Relaxed structures from a DFT study of a Si dangling bond (backed by two Si and one O) near the interface of HfO2 on Si(001)

They can include metastable forms and reference structures, such as a clean host or a free molecule. Learned potentials proposed many of the starting structures, and made any amorphous part.

A reaction's end (H4Hf39O90Si104), relaxed in r2SCAN:
237
Lattice="10.8885 0 0 0 10.8885 0 -0.3885 -0.5417 31.6355" pbc="T T T"
O 1.249 9.298 0.12
O 1.167 4.121 0.234
Si 2.378 8.057 0.349
Si 7.587 8.329 0.343
Si 0.132 10.449 0.392
Si 5.255 10.61 0.413
Si 2.376 3.043 0.515
Si 7.402 3.131 0.713
Si 5.795 4.936 0.717
Si 10.875 5.187 0.676
Si 1.214 1.276 1.661
Si 9.275 9.446 1.653
Si 6.471 1.274 1.784
Si 3.79 9.349 1.777
Si 9.278 3.99 1.885
Si 3.935 4.077 1.907
Si 1.164 6.777 1.928
Si 6.665 6.754 1.881
Si 10.7 2.572 3.116
Si 2.53 10.832 3.123
Si 7.961 10.829 3.071
Si 5.181 2.612 3.244
Si 2.546 5.425 3.242
Si 5.225 8.095 3.173
Si 10.592 8.113 3.159
Si 8.029 5.429 3.269
Si 9.319 1.267 4.501
Si 1.164 3.988 4.502
Si 6.597 4.02 4.539
Si 1.116 9.488 4.482
Si 6.616 9.475 4.487
Si 3.838 1.261 4.584
Si 3.887 6.768 4.594
Si 9.356 6.774 4.624
Si 5.262 -0.074 5.891
Si 10.668 -0.069 5.892
Si 2.5 2.656 5.917
Si 7.979 2.654 5.877
Si 5.244 5.381 5.924
Si 10.733 5.372 5.902
Si 2.489 8.138 5.886
Si 7.951 8.134 5.911
Si 9.343 4.022 7.241
Si 3.881 9.47 7.248
Si 1.135 1.3 7.261
Si 6.616 1.298 7.262
Si 3.875 4.018 7.284
Si 1.181 6.745 7.282
Si 6.606 6.763 7.266
Si 9.321 9.471 7.284
Si 2.527 -0.049 8.597
Si 5.256 2.659 8.635
Si 10.691 2.676 8.625
Si 7.993 5.402 8.592
Si 5.23 8.108 8.621
Si 10.689 8.104 8.637
Si 7.969 -0.053 8.652
Si 2.538 5.392 8.663
Si 3.867 1.297 9.988
Si 9.344 1.326 9.996
Si 1.16 4.021 10.016
Si 6.639 4.058 9.958
Si 9.336 6.731 10.003
Si 3.915 6.751 10.021
Si 1.192 9.477 9.97
Si 6.58 9.465 10
Si 10.743 -0.028 11.325
Si 8.003 2.73 11.332
Si 7.931 8.069 11.344
Si 5.212 -0.056 11.364
Si 2.528 2.657 11.379
Si 5.291 5.377 11.365
Si 10.707 5.391 11.39
Si 2.547 8.131 11.352
Si 6.569 1.408 12.617
Si 9.341 9.474 12.575
Si 3.923 4.013 12.716
Si 1.228 6.752 12.716
Si 1.183 1.306 12.783
Si 9.354 4.042 12.784
Si 6.613 6.711 12.796
Si 3.871 9.467 12.779
Si 7.98 0.03 13.803
Si 10.681 8.134 13.953
Si 5.263 2.682 14.127
Si 2.638 5.399 14.09
Si 5.214 8.071 14.136
Si 2.536 -0.043 14.187
Si -0.132 2.713 14.163
Si 7.99 5.358 14.199
Si 6.68 9.58 15.152
Si 9.236 1.306 15.298
Si 9.466 6.753 15.413
Si 1.114 9.407 15.427
Si 1.307 4.08 15.52
Si 3.958 1.291 15.566
Si 6.59 4.012 15.603
Si 3.919 6.711 15.636
Si 8.12 8.339 16.436
Si 10.33 10.597 16.563
Si 0.337 5.857 16.725
Si 1.983 7.61 16.66
Si 5.555 -0.023 16.751
Si 7.682 2.284 16.783
Si 2.917 2.958 16.895
Si 5.148 5.199 17.11
O 9.182 9.483 17.211
O 6.637 1.1 17.335
O 6.99 7.647 17.341
O 4.037 4.012 17.585
O 10.597 0.425 18.029
H 8.384 2.831 17.971
O 5.013 9.888 17.976
H 2.171 8.042 18.064
O -0.01 5.42 18.244
O 2.356 2.329 18.298
O 5.738 5.756 18.541
Hf 5.983 8.008 19.035
Hf 9.234 10.238 19.319
O 7.726 8.988 19.415
Hf 1.002 1.407 19.468
O 3.919 7.905 19.596
O 1.685 10.308 19.557
Hf 3.69 10.013 19.715
O 10.588 2.853 19.801
O 8.097 0.914 19.89
O 4.336 1.081 19.936
O 8.596 6.161 19.869
O 5.983 3.028 20.04
Hf 10.137 4.874 19.994
Hf 3.948 3.188 20.205
O 10.123 8.76 20.333
O 2.499 4.583 20.498
Hf 6.843 4.969 20.451
O 5.505 9.753 20.635
O 8.519 3.79 20.666
O 6.528 7.137 20.75
O 10.496 0.393 20.794
Hf 6.256 0.927 20.768
O 2.098 1.994 21.079
O 4.833 5.078 21.074
Hf 3.357 6.64 21.159
Hf 8.39 7.858 21.18
Hf 9.227 2.025 21.393
Hf 0.874 9.607 21.494
O 0.374 5.301 21.575
O 1.544 7.673 21.6
O 2.966 10.091 21.649
O 7.66 9.909 21.89
O 7.321 1.962 22.188
O 4.063 2.906 22.25
Hf 1.691 3.836 22.299
O 4.448 7.689 22.346
O 9.178 6.381 22.44
O 6.929 4.955 22.507
O -0.205 2.859 22.569
O 5.258 0.499 22.65
Hf 3.209 0.894 22.751
Hf 5.726 9.14 22.758
O 10.234 8.77 22.898
O 3.054 5.462 22.963
Hf 0.201 6.797 23.027
Hf 5.037 4.558 23.235
O 1.092 -0.189 23.268
O 7.441 7.979 23.251
O 9.246 0.802 23.408
O 2.064 2.296 23.702
Hf 8.647 9.786 23.722
Hf 7.88 6.025 24.025
Hf 0.227 1.531 24.106
Hf 6.782 1.495 24.085
O 0.895 5.077 24.114
O 5.997 3.264 24.439
O 1.679 7.756 24.373
O 6.704 10.37 24.419
O 3.318 -0.225 24.498
O 5.78 6.01 24.524
O 4.998 8.622 24.76
O 9.986 6.687 24.876
Hf 2.628 6.016 25.006
O 3.701 4.282 25.112
O 8.598 4.449 25.236
Hf 1.655 9.621 25.268
O 5.151 1.334 25.604
O 0.29 2.921 25.567
O 8.859 9.647 25.723
O 0.745 0.462 25.81
O 8.003 1.524 25.761
Hf -0.314 4.863 25.828
O 7.708 7.073 25.847
Hf 4.768 10.284 25.917
Hf 5.743 7.292 26.084
Hf 4.429 3.011 26.396
O 3.734 6.893 26.487
Hf 9.456 7.826 26.586
O 1.484 5.713 26.668
O 0.355 8.785 26.711
Hf 7.824 3.273 26.808
O 3.029 9.539 26.799
O 5.985 4.186 26.926
O 6.233 9.209 27.073
Hf 8.024 -0.136 27.338
O 2.576 2.696 27.348
Hf 0.5 1.883 27.369
O 9.765 3.387 27.374
O 9.915 6.037 27.56
O 9.827 0.561 27.869
O 4.52 0.327 27.965
O 7.109 1.696 28.037
O 6.147 6.735 28.105
Hf 2.6 6.876 28.185
O 8.936 8.95 28.227
O 1.442 0.312 28.576
O 3.741 5.298 28.673
Hf -0.078 9.791 28.726
O 4.77 2.951 28.795
O 7.877 4.333 28.779
Hf 5.898 4.896 28.902
Hf 3.091 10.028 28.853
O 0.607 3.182 29.017
Hf 9.971 4.669 29.031
O 4.212 8.299 29.042
O 1.606 8.572 29.001
O 6.923 -0.475 29.217
Hf 2.606 3.63 29.15
Hf 6.252 8.471 29.192
Hf 5.676 1.161 29.314
O 1.289 5.584 29.368
H 1.436 6.015 30.261
O 7.426 7.324 30.433
O 10.184 10.319 30.526
O 4.356 -0.16 30.579
O 2.767 2.4 30.71
O 5.359 4.85 30.795
H 7.214 2.275 30.851
O 9.81 5.169 30.929
O 5.983 8.925 31.503

A reaction's end (H4Hf39O90Si104), relaxed in r2SCAN:
237
Lattice="10.8885 0 0 0 10.8885 0 -0.3885 -0.5417 31.6355" pbc="T T T"
O 1.435 9.373 0.081
O 1.273 4.161 0.216
Si 2.59 8.143 0.32
Si 7.733 8.373 0.413
Si 0.236 10.434 0.387
Si 5.406 10.662 0.422
Si 2.443 3.044 0.536
Si 0.07 5.211 0.647
Si 7.507 3.176 0.711
Si 5.877 4.964 0.721
Si 1.276 1.291 1.666
Si 9.408 9.465 1.713
Si 6.6 1.316 1.801
Si 1.301 6.822 1.835
Si 3.932 9.422 1.81
Si 9.38 4.024 1.9
Si 4.026 4.083 1.908
Si 6.752 6.78 1.891
Si 2.624 -0.016 3.132
Si 8.071 -0.027 3.096
Si 10.776 2.59 3.13
Si 2.63 5.454 3.21
Si 5.324 8.125 3.193
Si 10.735 8.111 3.155
Si 5.278 2.631 3.252
Si 8.117 5.452 3.278
Si 9.407 1.293 4.53
Si 1.25 4.019 4.491
Si 6.682 4.044 4.548
Si 1.22 9.509 4.488
Si 6.714 9.501 4.5
Si 3.923 1.296 4.595
Si 3.965 6.787 4.586
Si 9.459 6.794 4.619
Si 5.338 -0.057 5.895
Si 10.756 -0.057 5.899
Si 2.578 2.689 5.918
Si 8.053 2.674 5.892
Si 5.317 5.4 5.924
Si 10.811 5.383 5.905
Si 2.573 8.151 5.892
Si 8.047 8.153 5.911
Si 9.416 4.04 7.249
Si 1.213 1.323 7.261
Si 6.683 1.315 7.27
Si 3.947 4.042 7.291
Si 1.252 6.761 7.285
Si 6.685 6.783 7.26
Si 3.957 9.486 7.253
Si 9.4 9.49 7.293
Si 2.593 -0.036 8.598
Si 5.316 2.672 8.64
Si 10.756 2.686 8.628
Si 8.056 5.415 8.594
Si 5.301 8.119 8.622
Si 10.755 8.114 8.643
Si 8.033 -0.042 8.656
Si 2.6 5.406 8.669
Si 3.923 1.309 9.992
Si 9.401 1.34 9.998
Si 1.218 4.033 10.02
Si 6.696 4.071 9.96
Si 9.392 6.743 10.007
Si 3.975 6.766 10.023
Si 1.251 9.491 9.972
Si 6.639 9.478 10.005
Si -0.097 -0.02 11.326
Si 8.051 2.736 11.334
Si 7.98 8.075 11.347
Si 5.26 -0.05 11.367
Si 2.577 2.663 11.382
Si -0.134 5.396 11.393
Si 5.339 5.383 11.367
Si 2.598 8.14 11.353
Si 6.61 1.416 12.619
Si 9.383 9.484 12.576
Si 3.966 4.021 12.718
Si 1.271 6.761 12.716
Si 1.224 1.313 12.785
Si 9.394 4.048 12.786
Si 6.654 6.717 12.797
Si 3.912 9.475 12.782
Si 8.011 0.029 13.805
Si 10.715 8.139 13.951
Si 5.296 2.683 14.132
Si 2.671 5.4 14.091
Si 5.246 8.07 14.136
Si 2.569 -0.041 14.19
Si -0.1 2.713 14.163
Si 8.021 5.357 14.201
Si 6.701 9.583 15.154
Si 9.261 1.308 15.297
Si 9.489 6.76 15.406
Si 1.14 9.411 15.43
Si 1.332 4.082 15.519
Si 3.982 1.295 15.572
Si 6.616 4.013 15.609
Si 3.944 6.713 15.636
Si 8.132 8.332 16.436
Si 10.344 10.593 16.56
Si 0.354 5.86 16.716
Si 2.004 7.61 16.658
Si 5.57 -0.026 16.757
Si 7.703 2.279 16.785
Si 2.927 2.955 16.901
Si 5.158 5.194 17.108
O 9.195 9.478 17.21
O 6.661 1.091 17.335
O 7.005 7.646 17.348
O 4.045 4.012 17.587
O 10.593 0.429 18.025
H 8.404 2.82 17.977
O 5.016 9.886 17.982
H 2.184 8.043 18.062
O -0.016 5.42 18.23
O 2.361 2.326 18.307
O 5.741 5.756 18.54
Hf 5.968 8.002 19.029
Hf 9.222 10.236 19.304
O 7.697 9.003 19.427
Hf 0.987 1.402 19.464
O 3.898 7.889 19.592
O 1.662 10.297 19.556
Hf 3.666 9.999 19.713
O 10.567 2.845 19.796
O 8.076 0.9 19.89
O 4.321 1.061 19.95
O 8.572 6.167 19.864
O 5.956 3.022 20.042
Hf 10.105 4.868 19.966
Hf 3.926 3.171 20.208
O 10.096 8.753 20.316
Hf 6.809 4.964 20.445
O 2.459 4.561 20.498
O 8.489 3.787 20.654
O 6.5 7.135 20.748
O 5.463 9.728 20.651
O 10.475 0.385 20.789
Hf 6.24 0.884 20.784
O 2.072 1.971 21.082
O 4.793 5.069 21.06
Hf 3.321 6.622 21.148
Hf 8.362 7.857 21.177
Hf 9.195 2.021 21.379
Hf 0.842 9.59 21.488
O 0.321 5.29 21.553
O 1.5 7.655 21.599
O 2.934 10.08 21.65
O 7.578 9.935 21.918
O 7.296 1.953 22.183
O 4.03 2.89 22.253
Hf 1.642 3.82 22.292
O 4.4 7.673 22.348
O 9.112 6.367 22.438
O 6.873 4.968 22.5
O -0.243 2.833 22.57
O 5.228 0.489 22.667
Hf 3.183 0.884 22.751
Hf 5.666 9.125 22.776
O 10.154 8.752 22.863
O 3.014 5.44 22.951
Hf 0.135 6.777 23.012
Hf 4.998 4.538 23.236
O 1.05 -0.246 23.285
O 7.385 7.984 23.258
O 9.205 0.778 23.407
O 2.019 2.266 23.693
Hf 8.595 9.771 23.728
Hf 7.794 6.029 24.024
Hf 0.19 1.486 24.095
Hf 6.753 1.506 24.083
O 0.836 5.056 24.071
O 6.012 3.277 24.402
O 1.611 7.741 24.373
O 3.28 -0.248 24.505
O 5.68 6.014 24.533
O 6.637 10.376 24.48
O 4.937 8.6 24.788
O 9.902 6.673 24.855
Hf 2.599 5.996 24.969
O 3.636 4.236 25.121
O 8.517 4.441 25.211
Hf 1.639 9.592 25.277
O 0.228 2.87 25.55
O 5.083 1.376 25.601
O 8.834 9.621 25.722
O 0.7 0.408 25.816
O 7.977 1.526 25.759
Hf 10.483 4.81 25.776
O 7.605 7.052 25.859
Hf 4.774 10.302 25.907
Hf 5.634 7.271 26.136
Hf 4.324 3 26.467
O 3.622 6.84 26.531
O 1.374 5.659 26.55
Hf 9.372 7.763 26.572
Hf 7.738 3.314 26.827
O 0.289 8.721 26.759
O 3.037 9.521 26.812
O 5.885 4.224 26.894
O 6.199 9.227 27.083
Hf 7.957 -0.089 27.273
Hf 0.421 1.842 27.366
O 2.449 2.686 27.386
O 9.721 3.366 27.351
O 9.85 5.989 27.516
O 9.781 0.462 27.875
O 4.479 0.333 27.967
O 7.032 1.722 27.986
Hf 2.267 6.635 28.15
O 6.116 6.778 28.177
O 8.76 8.843 28.255
O 1.398 0.217 28.591
O 7.786 4.335 28.726
O 3.627 5.271 28.701
Hf -0.113 9.712 28.709
O 4.705 2.956 28.77
Hf 3.065 10 28.807
Hf 5.813 4.905 28.885
Hf 10.018 4.606 29.035
O 1.651 8.484 28.965
O 0.463 2.948 29.112
O 6.949 -0.389 29.202
Hf 2.436 3.607 29.206
O 1.129 5.336 29.166
Hf 6.648 8.493 29.207
Hf 5.617 1.187 29.321
O 4.411 8.413 29.348
H 4.052 7.933 30.138
O 7.681 7.368 30.52
O 10.178 10.194 30.526
O 4.443 -0.069 30.641
O 2.79 2.353 30.718
O 5.401 4.883 30.801
H 7.291 2.303 30.853
O 9.783 5.09 30.926
O 6.162 8.98 31.51

A reaction's end (H4Hf39O90Si104), relaxed in HSE06:
237
Lattice="10.8885 0 0 0 10.8885 0 -0.3885 -0.5417 31.6355" pbc="T T T"
O 1.253 9.307 0.152
O 1.154 4.11 0.269
Si 2.379 8.064 0.367
Si 7.584 8.34 0.363
Si 0.135 10.455 0.403
Si 5.256 10.615 0.428
Si 2.37 3.044 0.536
Si 5.797 4.938 0.74
Si 10.871 5.187 0.691
Si 7.397 3.135 0.754
Si 1.208 1.279 1.681
Si 9.274 9.455 1.666
Si 6.465 1.274 1.81
Si 3.787 9.356 1.794
Si 9.275 3.997 1.908
Si 3.932 4.08 1.923
Si 1.161 6.782 1.938
Si 6.661 6.762 1.896
Si 2.526 -0.052 3.137
Si 10.696 2.575 3.131
Si 7.96 10.832 3.087
Si 5.22 8.1 3.187
Si 10.585 8.115 3.167
Si 5.172 2.614 3.259
Si 2.541 5.428 3.252
Si 8.023 5.436 3.282
Si 9.314 1.27 4.513
Si 1.161 3.99 4.51
Si 6.591 4.023 4.546
Si 1.111 9.489 4.488
Si 6.613 9.477 4.498
Si 3.831 1.264 4.598
Si 3.881 6.771 4.602
Si 9.351 6.779 4.634
Si 5.257 -0.073 5.896
Si 10.663 -0.069 5.896
Si 2.493 2.658 5.924
Si 7.972 2.657 5.881
Si 5.237 5.382 5.928
Si 10.728 5.373 5.906
Si 2.482 8.14 5.889
Si 7.945 8.136 5.918
Si 9.337 4.023 7.241
Si 3.874 9.47 7.248
Si 1.129 1.3 7.263
Si 6.61 1.299 7.264
Si 3.87 4.019 7.287
Si 1.175 6.746 7.283
Si 6.6 6.763 7.267
Si 9.316 9.473 7.288
Si 2.521 -0.05 8.594
Si 5.249 2.659 8.634
Si 10.683 2.676 8.622
Si 7.987 5.401 8.589
Si 5.223 8.108 8.618
Si 10.683 8.104 8.635
Si 7.962 -0.052 8.651
Si 2.531 5.392 8.661
Si 3.861 1.295 9.982
Si 9.337 1.326 9.991
Si 1.153 4.019 10.009
Si 6.633 4.057 9.952
Si 9.329 6.73 9.997
Si 3.908 6.75 10.016
Si 1.185 9.477 9.964
Si 6.573 9.465 9.993
Si 10.735 -0.029 11.315
Si 7.997 2.73 11.323
Si 2.54 8.131 11.342
Si 7.922 8.067 11.331
Si 5.205 -0.058 11.356
Si 2.52 2.653 11.366
Si 5.284 5.376 11.355
Si 10.7 5.389 11.38
Si 6.563 1.406 12.603
Si 9.331 9.471 12.561
Si 3.914 4.009 12.697
Si 1.221 6.751 12.702
Si 1.175 1.303 12.77
Si 9.347 4.04 12.773
Si 6.606 6.71 12.781
Si 3.863 9.465 12.767
Si 7.972 0.025 13.786
Si 10.672 8.131 13.934
Si -0.139 2.71 14.146
Si 5.254 2.68 14.106
Si 2.629 5.394 14.068
Si 5.206 8.067 14.118
Si 2.527 -0.047 14.171
Si 7.983 5.359 14.182
Si 6.67 9.577 15.137
Si 9.232 1.299 15.277
Si 9.458 6.755 15.395
Si 1.103 9.402 15.406
Si 3.951 1.29 15.541
Si 1.3 4.08 15.496
Si 6.578 4.013 15.577
Si 3.91 6.7 15.607
Si 8.114 8.342 16.42
Si 1.975 7.599 16.627
Si 10.322 10.591 16.552
Si 5.545 -0.022 16.732
Si 7.671 2.282 16.745
Si 0.326 5.851 16.703
Si 2.909 2.956 16.867
Si 5.136 5.196 17.089
O 9.174 9.483 17.198
O 6.628 1.104 17.296
O 6.987 7.662 17.331
O 4.026 4.009 17.55
H 8.37 2.824 17.935
O 10.596 0.411 18.018
H 2.183 8.029 18.029
O 5.007 9.904 17.968
O -0.028 5.414 18.219
O 2.338 2.316 18.257
O 5.725 5.756 18.515
Hf 5.985 8.007 19.026
Hf 9.234 10.235 19.312
O 7.731 8.979 19.417
Hf 1.007 1.406 19.453
O 3.923 7.917 19.593
O 1.693 10.315 19.553
Hf 3.699 10.022 19.718
O 10.591 2.849 19.797
O 8.098 0.904 19.897
O 8.602 6.152 19.881
O 4.341 1.09 19.951
Hf 10.142 4.868 19.98
O 5.985 3.028 20.063
Hf 3.954 3.195 20.229
O 10.119 8.767 20.338
O 2.509 4.596 20.505
Hf 6.849 4.966 20.464
O 5.511 9.761 20.635
O 8.527 3.787 20.662
O 6.531 7.125 20.732
O 10.503 0.394 20.778
Hf 6.259 0.928 20.779
O 2.106 2.011 21.063
O 4.838 5.08 21.082
Hf 3.363 6.648 21.161
Hf 8.387 7.855 21.177
Hf 9.235 2.022 21.387
Hf 0.873 9.609 21.49
O 0.37 5.301 21.569
O 1.544 7.676 21.599
O 2.962 10.099 21.643
O 7.66 9.899 21.896
O 7.335 1.949 22.202
O 4.055 2.917 22.26
Hf 1.69 3.843 22.298
O 4.457 7.695 22.343
O 9.181 6.392 22.449
O 6.931 4.953 22.517
O -0.2 2.856 22.564
O 5.256 0.504 22.655
Hf 3.203 0.894 22.75
Hf 5.73 9.144 22.765
O 10.247 8.775 22.903
O 3.056 5.477 22.964
Hf 0.202 6.801 23.026
Hf 5.034 4.572 23.241
O 7.443 7.977 23.249
O 1.107 -0.18 23.263
O 9.27 0.79 23.405
O 2.063 2.299 23.692
Hf 8.65 9.785 23.72
Hf 7.886 6.027 24.034
Hf 0.233 1.534 24.102
Hf 6.767 1.496 24.095
O 0.899 5.085 24.115
O 5.959 3.255 24.448
O 1.676 7.761 24.376
O 6.712 10.372 24.41
O 3.327 -0.229 24.498
O 5.796 6.008 24.534
O 5.014 8.62 24.771
O 9.989 6.681 24.88
Hf 2.623 6.027 25.01
O 3.703 4.301 25.107
O 8.602 4.447 25.251
Hf 1.661 9.628 25.268
O 5.154 1.324 25.62
O 0.295 2.921 25.568
O 8.858 9.639 25.723
O 0.755 0.468 25.803
O 7.994 1.526 25.763
Hf -0.31 4.861 25.832
O 7.716 7.074 25.851
Hf 4.769 10.277 25.926
Hf 5.754 7.289 26.097
Hf 4.441 3.022 26.374
O 3.738 6.895 26.49
Hf 9.468 7.826 26.586
O 1.491 5.721 26.671
O 0.357 8.797 26.709
Hf 7.84 3.266 26.829
O 3.032 9.548 26.8
O 5.996 4.167 26.943
O 6.234 9.197 27.081
Hf 8.04 -0.143 27.344
O 2.599 2.697 27.348
Hf 0.518 1.884 27.368
O 9.783 3.391 27.379
O 9.927 6.034 27.564
O 9.843 0.56 27.866
O 4.538 0.307 27.977
O 7.134 1.684 28.053
O 6.151 6.725 28.121
Hf 2.617 6.87 28.195
O 8.956 8.955 28.224
O 1.454 0.31 28.576
O 3.757 5.285 28.676
Hf -0.065 9.795 28.728
O 4.784 2.937 28.819
O 7.89 4.326 28.782
Hf 5.904 4.881 28.918
Hf 3.099 10.024 28.855
O 0.627 3.188 29.008
Hf 9.983 4.666 29.036
O 4.212 8.294 29.045
O 1.616 8.57 28.994
O 6.935 -0.489 29.217
Hf 2.626 3.618 29.157
Hf 6.252 8.465 29.203
Hf 5.693 1.147 29.317
O 1.316 5.579 29.383
H 1.448 6.004 30.271
O 7.423 7.337 30.456
O 10.203 10.315 30.532
O 4.371 -0.158 30.589
O 2.754 2.408 30.732
O 5.377 4.833 30.812
H 7.21 2.277 30.893
O 9.821 5.152 30.934
O 5.982 8.932 31.523
